Calculated properties

bare W(110) slab, Si atom (in H7NSi3; bonded to 2 H and N, and to 2 W of the surface; Si-N 1.83 Å, Si-surface W 2.51 to 2.70 Å) of reacted trisilylamine (split into H8NSi3 (on W) and H (on W)), coverage = 0.88/nm2
functional: r²SCAN ΔSCF on r²SCAN+rVV10 geometries
remark: not checked against measurements; other products may be lower
core-level Si 2p3/2 binding-energy shift (relative to Si bonded to 3 H and N in gaseous SiH3(NSi2H6), after adding the adsorbate-free surface's work function): -2.14 eV
initial-state part of the Si 2p3/2 shift (relative to Si bonded to 3 H and N in gaseous SiH3(NSi2H6), after adding the adsorbate-free surface's work function): 1.04 eV
final-state (screening) part of the Si 2p3/2 shift (relative to Si bonded to 3 H and N in gaseous SiH3(NSi2H6), after adding the adsorbate-free surface's work function): -3.18 eV

TiN(111), with a full layer of NH in the places of the next N, Si atom (in C3H9Si; bonded to 3 C, and to N of the surface) of the adsorbed product of the step N-H* + SiMe3(NMe2) → N-SiMe3* + HNMe2, coverage 1.08 per nm²
functional: PBEsol ΔSCF on r²SCAN+rVV10 geometries
remark: not checked against measurements; an idealized termination; the product may have lower forms; the hole is probably overscreened in this small cell
core-level Si 2p3/2 binding-energy shift (relative to Si bonded to N and 3 C in gaseous SiMe3(NMe2), after adding the adsorbate-free surface's work function): -2.44 eV

low-cristobalite SiO2 (101) facet terminated by single silanols at 4.9/nm², Si atom (in C3H10NOSi; bonded to O, N and C, and to O of the surface) of the adsorbed product of the step O-SiMe2(NMe2)* + H2O → O-SiMe(NMe2)(OH)* + CH4 (earlier: SiMe2(NMe2)2 binds at O-H and loses NMe2 as HNMe2), coverage = 0.61/nm2
functional: HSE06 ΔSCF on r²SCAN+rVV10 geometries
remark: not checked against measurements; the product may have lower forms
core-level Si 2p3/2 binding-energy shift (relative to Si bonded to 2 N and 2 C in gaseous SiMe2(NMe2)2): 1.55 eV

bare, unpassivated amorphous InGaZnO4, Si atom (in Cl5Si2; bonded to 2 Cl and Si, and to O of the surface) of reacted Si2Cl6 (split into Cl5Si2 (on O and Zn) and Cl (on Ga)), coverage = 0.86/nm2
functional: r²SCAN ΔSCF on r²SCAN+rVV10 geometries
remark: not checked against measurements; one small patch, and a learned potential made the glass; other products may be lower
core-level Si 2p3/2 binding-energy shift (relative to Si bonded to 3 Cl and Si in gaseous Si2Cl6): -0.92 eV
initial-state part of the Si 2p3/2 shift (relative to Si bonded to 3 Cl and Si in gaseous Si2Cl6): -0.07 eV
final-state (screening) part of the Si 2p3/2 shift (relative to Si bonded to 3 Cl and Si in gaseous Si2Cl6): -0.85 eV

hydroxylated monoclinic HfO2 (-111) facet with 2.3 terminal OH and 2.3 μ-OH groups per nm², Si atom (in C3H7Cl2Si; bonded to C and 2 Cl, and to O of the surface) of reacted Si(nPr)Cl3 (split into C3H7Cl2Si (on Hf and O) and Cl (on Hf)), coverage = 0.76/nm2
functional: r²SCAN ΔSCF on r²SCAN+rVV10 geometries
remark: not checked against measurements; other products may be lower
core-level Si 2p3/2 binding-energy shift (relative to Si bonded to C and 3 Cl in gaseous Si(nPr)Cl3): -1.56 eV
initial-state part of the Si 2p3/2 shift (relative to Si bonded to C and 3 Cl in gaseous Si(nPr)Cl3): -0.61 eV
final-state (screening) part of the Si 2p3/2 shift (relative to Si bonded to C and 3 Cl in gaseous Si(nPr)Cl3): -0.95 eV

clean Si(100)-p(2×2) with buckled dimers, Si atom (bonded to H and 3 N) of intact adsorbed SiH(NMe2)3, coverage = 0.85/nm2
functional: PBEsol ΔSCF on r²SCAN+rVV10 geometries
remark: not checked against measurements; at best metastable, as a reacted form is lower
core-level Si 2p3/2 binding-energy shift (relative to Si bonded to H and 3 N in gaseous SiH(NMe2)3): 1.70 eV

Ru(0001), with a quarter layer of O in hcp hollows (2×2), Si atom (bonded to 3 Cl and Si) of intact adsorbed Si2Cl6, coverage 0.99 per nm²
functional: r²SCAN ΔSCF on r²SCAN+rVV10 geometries
remark: not checked against measurements; at best metastable, as a reacted form is lower
core-level Si 2p3/2 binding-energy shift (relative to Si bonded to 3 Cl and Si in gaseous Si2Cl6, after adding the adsorbate-free surface's work function): -2.35 eV
initial-state part of the Si 2p3/2 shift (relative to Si bonded to 3 Cl and Si in gaseous Si2Cl6, after adding the adsorbate-free surface's work function): -0.08 eV
final-state (screening) part of the Si 2p3/2 shift (relative to Si bonded to 3 Cl and Si in gaseous Si2Cl6, after adding the adsorbate-free surface's work function): -2.27 eV

β-Si3N4 (0001) with surface densities of 6.0 nm⁻² for NH2 and 6.0 nm⁻² for NH, Si atom (in C4H12NSi; bonded to N and 2 C, and to N of the surface) of the adsorbed product of the step N-H* + SiMe2(NMe2)2 → N-SiMe2(NMe2)* + HNMe2, coverage = 0.67/nm2
functional: r²SCAN ΔSCF on r²SCAN+rVV10 geometries
remark: not checked against measurements; the product may have lower forms
core-level Si 2p3/2 binding-energy shift (relative to Si bonded to 2 N and 2 C in gaseous SiMe2(NMe2)2): -1.08 eV
initial-state part of the Si 2p3/2 shift (relative to Si bonded to 2 N and 2 C in gaseous SiMe2(NMe2)2): -0.17 eV
final-state (screening) part of the Si 2p3/2 shift (relative to Si bonded to 2 N and 2 C in gaseous SiMe2(NMe2)2): -0.91 eV

a-Al2O3 (7.2 OH/nm²), Si atom (bonded to O and 3 C) of intact adsorbed SiMe3(OEt), coverage = 0.90/nm2
functional: HSE06 ΔSCF on r²SCAN+rVV10 geometries
remark: not checked against measurements; one small patch, and a learned potential made the glass; the surface is metastable, as it has a lower form
core-level Si 2p3/2 binding-energy shift (relative to Si bonded to O and 3 C in gaseous SiMe3(OEt)): 0.54 eV

Mo(110), with half a layer of O in threefold hollows (2×1), Si atom (in C3H9Si; bonded to 3 C, and to O of the surface) of the adsorbed product of the step SiMe3(NMe2) → SiMe3* + NMe2*, coverage 0.89 per nm²
functional: r²SCAN ΔSCF on r²SCAN+rVV10 geometries
remark: not checked against measurements; the product may have lower forms
core-level Si 2p3/2 binding-energy shift (relative to Si bonded to N and 3 C in gaseous SiMe3(NMe2), after adding the adsorbate-free surface's work function): 0.27 eV
initial-state part of the Si 2p3/2 shift (relative to Si bonded to N and 3 C in gaseous SiMe3(NMe2), after adding the adsorbate-free surface's work function): 1.93 eV
final-state (screening) part of the Si 2p3/2 shift (relative to Si bonded to N and 3 C in gaseous SiMe3(NMe2), after adding the adsorbate-free surface's work function): -1.66 eV

bare AlN(10-10), Si atom (bonded to H and 3 N) of intact adsorbed SiH(NMe2)3, coverage 1.08 per nm²
functional: r²SCAN ΔSCF on r²SCAN+rVV10 geometries
remark: not checked against measurements; at best metastable, as a reacted form is lower
core-level Si 2p3/2 binding-energy shift (relative to Si bonded to H and 3 N in gaseous SiH(NMe2)3): 1.44 eV
initial-state part of the Si 2p3/2 shift (relative to Si bonded to H and 3 N in gaseous SiH(NMe2)3): 2.66 eV
final-state (screening) part of the Si 2p3/2 shift (relative to Si bonded to H and 3 N in gaseous SiH(NMe2)3): -1.22 eV

bare Cu(111), Si atom (in C6H16NSi; bonded to 2 H and N, and to 3 Cu of the surface) of reacted SiH3(NiPr2) (split into C6H16NSi (on Cu) and H (on Cu)), coverage 1.14 per nm²
functional: r²SCAN ΔSCF on r²SCAN+rVV10 geometries
remark: not checked against measurements; other products may be lower
core-level Si 2p3/2 binding-energy shift (relative to Si bonded to 3 H and N in gaseous SiH3(NiPr2), after adding the adsorbate-free surface's work function): -1.54 eV
initial-state part of the Si 2p3/2 shift (relative to Si bonded to 3 H and N in gaseous SiH3(NiPr2), after adding the adsorbate-free surface's work function): 1.57 eV
final-state (screening) part of the Si 2p3/2 shift (relative to Si bonded to 3 H and N in gaseous SiH3(NiPr2), after adding the adsorbate-free surface's work function): -3.11 eV

bare (110) face of RuAl, Si atom (bonded to 2 Cl, and to 2 Ru of the surface) of intact adsorbed SiCl2, coverage = 1.00/nm2
functional: PBEsol ΔSCF on r²SCAN+rVV10 geometries
remark: not checked against measurements; at best metastable, as a reacted form is lower
core-level Si 2p3/2 binding-energy shift (relative to Si bonded to 2 Cl in gaseous SiCl2, after adding the adsorbate-free surface's work function): -4.29 eV

(2×2) phase of fcc-site O on Ir(111) at 1/4 ML coverage, Si atom (in SiH; bonded to H, and to O and 2 Ir of the surface) of reacted SiH2 (split into SiH (on Ir and O) and H (on Ir)), coverage = 0.98/nm2
functional: RPBE ΔSCF on r²SCAN+rVV10 geometries
remark: not checked against measurements; other products may be lower
core-level Si 2p3/2 binding-energy shift (relative to Si bonded to 2 H in gaseous SiH2, after adding the adsorbate-free surface's work function): -3.02 eV